Q: What does r2SCAN+U give for Na2Ni(SeO4)2·2H2O (P-1)?
A: The valence-band separation Ev1 − Ev2 within the VBM spin channel is 0.00 eV.

Task: estimate the r2SCAN result for UNbB4 (P6/mmm).
Answer: CIELAB lightness 80, colour parameter a* 0.00, b* value 3 and C*ab 3